PBEsol ΔSCF on r²SCAN+rVV10 geometries run on gaseous acetonitrile (MeCN), C atom (bonded to N and C), isolated molecule finished: core-level C 1s binding energy (from the vacuum level, calibrated to one measured line) = 292.80 eV, core-level C 1s binding-energy shift (relative to C bonded to 4 H in gaseous CH4) = 1.96 eV
r²SCAN-D4//ωB97X-D3(BJ) run on gaseous BeF, name: beryllium monofluoride (remark: not checked against measurements) finished: vertical ionization energy = 9.20 eV, adiabatic ionization energy = 9.16 eV, vertical electron affinity = 0.85 eV, adiabatic electron affinity = 0.88 eV, anion vertical detachment energy = 0.91 eV